Computed values

titanium mononitride (TiN) / LDA (VWN) (remark: doubtful: the k-mesh, or the interpolation on it, may be too coarse) / density of states within about 0.4 eV of the Fermi level: 0.395 states/eV per atom
TaSiC2 (space group R3m), (11-20) surface, 9.6 Å film / PBEsol / surface energy: 2.1 J/m²